Calculated properties

| compound | case | method | remark | Gibbs energy of the fourth transition state relative to the separated reactants (Si-O forms, 25 °C) [kJ/mol] | Gibbs energy of the fourth intermediate relative to the separated reactants (adduct, 25 °C) [kJ/mol] | Gibbs energy of the fifth transition state relative to the separated reactants (3 H transfers, 25 °C) [kJ/mol] | Gibbs energy of the fifth intermediate relative to the separated reactants (adduct, 25 °C) [kJ/mol] | Gibbs energy of the sixth transition state relative to the separated reactants (Si-N breaks, 25 °C) [kJ/mol] | Gibbs energy of the product complex relative to the separated reactants (25 °C) [kJ/mol] |
|---|---|---|---|---|---|---|---|---|---|
| acid hydrolysis of the Si–N bond in the silicon nitride cluster model Si(NH2)2F-NHSiH3 by H3O⁺ in aqueous solution | 3 additional explicit water molecules, 1 M etchant, associative mechanism | PBE0-D3(BJ)/SMD//B3LYP-D4 | this method missed its lab check | -35.7 | -48.5 | -33.8 | -90.2 | -62.4 | -98.6 |